First-principles data

Task: estimate the MACE-MPA-0 (machine-learned potential) result for RuCu4Al5 in P4/mmm.
Answer: elastic modulus C44 75.97 GPa, Poisson's ratio (Voigt–Reuss–Hill average) 0.324, longitudinal wave velocity of the polycrystalline aggregate 5.827 km/s, transverse wave speed c_T in a polycrystalline solid 2.972 km/s and Debye temperature Θ_D from the average sound velocity 418.7 K

Q: What does MACE-MPA-0 (machine-learned potential) give for SnAgAu2 in P4/mmm?
A: The elastic modulus C44 is 17.03 GPa and the Poisson's ratio (Voigt–Reuss–Hill average) is 0.428.

Q: What does MACE-MPA-0 (machine-learned potential) give for ScLuAs2O8 in I-4m2?
A: The elastic modulus C44 is 70.37 GPa, the Poisson's ratio (Voigt–Reuss–Hill average) is 0.302, the longitudinal wave velocity of the polycrystalline aggregate is 6.449 km/s, the transverse wave speed c_T in a polycrystalline solid is 3.437 km/s and the Debye temperature Θ_D from the average sound velocity is 492.1 K.

Q: What does PET-OMAD-S (machine-learned potential) give for NbTiGe in P-62m?
A: The elastic modulus C44 is 79.30 GPa, the Poisson's ratio (Voigt–Reuss–Hill average) is 0.298, the longitudinal wave velocity of the polycrystalline aggregate is 5.817 km/s, the transverse wave speed c_T in a polycrystalline solid is 3.122 km/s and the Debye temperature Θ_D from the average sound velocity is 410.7 K.

Task: estimate the Stillinger-Weber (force field) result for Zn4CdS4Se in R3m.
Answer: elastic modulus C44 26.32 GPa, Poisson's ratio (Voigt–Reuss–Hill average) 0.334, longitudinal wave velocity of the polycrystalline aggregate 5.215 km/s, transverse wave speed c_T in a polycrystalline solid 2.603 km/s and Debye temperature Θ_D from the average sound velocity 313.9 K

Q: What does DFT-PBEsol give for CoCuP in F-43m?
A: The elastic modulus C44 is 71.08 GPa, the Poisson's ratio (Voigt–Reuss–Hill average) is 0.355, the longitudinal wave velocity of the polycrystalline aggregate is 6.185 km/s, the transverse wave speed c_T in a polycrystalline solid is 2.934 km/s and the Debye temperature Θ_D from the average sound velocity is 429.5 K.

Task: estimate the PET-OMat-S (machine-learned potential) result for BeCdGe2Bi4 in I-4.
Answer: elastic modulus C44 21.11 GPa, Poisson's ratio (Voigt–Reuss–Hill average) 0.322, longitudinal wave velocity of the polycrystalline aggregate 2.902 km/s, transverse wave speed c_T in a polycrystalline solid 1.486 km/s and Debye temperature Θ_D from the average sound velocity 155.0 K

Q: What does DFT-PBEsol give for CdCsSb in P63/mmc?
A: The elastic modulus C44 is 10.25 GPa, the Poisson's ratio (Voigt–Reuss–Hill average) is 0.243, the longitudinal wave velocity of the polycrystalline aggregate is 2.836 km/s, the transverse wave speed c_T in a polycrystalline solid is 1.652 km/s and the Debye temperature Θ_D from the average sound velocity is 160.6 K.